HfI4 adsorbed on TiN(111) covered by a complete O layer continuing the N sublattice, with H on one third of the O atoms (0.93 nm² cell, gas at 10 Pa) was studied in transition-state theory on optB88-vdW//r2SCAN+rVV10 (remark: not checked against measurements), where its log10 θeq of the intact molecule at 250 °C, neglecting reactions equals -1.0.
RuO4 adsorbed on a full inhibitor layer of butylamine (bound by BuNH2 → C4H10N* + ½ H2; 6.1 per nm²) on clean copper (111) surface (1.48 nm² cell, gas at 10 Pa) was studied in transition-state theory on rev-vdW-DF2//r2SCAN+rVV10 (remark: not checked against measurements; it binds more strongly between the inhibitors; the adsorbed precursor is ionized, so this holds only at about one per cell; with estimated vibrations), where its log10 θeq of the intact molecule at 250 °C, neglecting reactions equals -5.2.
Within transition-state theory on r2SCAN+rVV10, dimethylbis(methylcyclopentadienyl)hafnium adsorbed on a full inhibitor layer of acetylacetone (enol) (bound by Hacac + NH2* → C5H7O2* + NH3; 3.4 per nm²), less one molecule per cell, on a-Si3N4 surface bearing 4.3 NH2 groups and 4.3 NH groups per nm² (1.16 nm² cell, gas at 10 Pa) (remark: not checked against measurements; one patch of a glass that a learned potential made; the slab has a lower form; with estimated vibrations) is found to have a log10 θeq of the intact molecule at 250 °C, neglecting reactions of -6.7.
Within transition-state theory on rev-vdW-DF2//r2SCAN+rVV10, tricarbonyl(trimethylenemethane)ruthenium adsorbed on a full inhibitor layer of benzaldehyde (bound by benzaldehyde → C7H5O* + ½ H2; 2.5 per nm²), less one molecule per cell, on clean ruthenium (0001) surface (1.57 nm² cell, gas at 10 Pa) (remark: not checked against measurements; it binds more strongly between the inhibitors; with estimated vibrations) is found to have a log10 θeq of the intact molecule at 250 °C, neglecting reactions of -8.2.
Tetraisopropoxohafnium adsorbed on a full inhibitor layer of bis(dimethylamino)dimethylsilane (bound by SiMe2(NMe2)2 + H* → SiC4H12N* + C2H7N; 2.1 per nm²) on amorphous SiO2 surface bearing 4.1 OH groups per nm² (1.45 nm² cell, gas at 10 Pa) was studied in transition-state theory on r2SCAN+rVV10 (remark: not checked against measurements; one patch of a glass that a learned potential made; the slab has a lower form; with estimated vibrations), where its log10 θeq of the intact molecule at 250 °C, neglecting reactions equals -7.5.
Within transition-state theory on r2SCAN+rVV10, Mo(CO)6 adsorbed on a full inhibitor layer of 3-hexyne (bound by hexyne → C6H9* + ½ H2; 3.4 per nm²), less one molecule per cell, on clean tungsten (110) surface (1.48 nm² cell, gas at 10 Pa) (remark: not checked against measurements; the adsorbed molecule has taken so much charge that it has all but reacted; with estimated vibrations) is found to have a log10 θeq of the intact molecule at 250 °C, neglecting reactions of 0.0.
HCOOH adsorbed on clean molybdenum (110) surface (1.12 nm² cell, gas at 10 Pa) was studied in transition-state theory on optB88-vdW//r2SCAN+rVV10 (remark: not checked against measurements), where its log10 θeq of the intact molecule at 250 °C, neglecting reactions equals 0.0.
Within transition-state theory on ωB97M-V//r2SCAN+rVV10, Mo(CO)6 adsorbed on amorphous TiO2 surface bearing 4.1 OH groups per nm² (1.46 nm² cell, gas at 10 Pa) (remark: not checked against measurements; one patch of a glass that a learned potential made) is found to have a log10 θeq of the intact molecule at 250 °C, neglecting reactions of -6.6.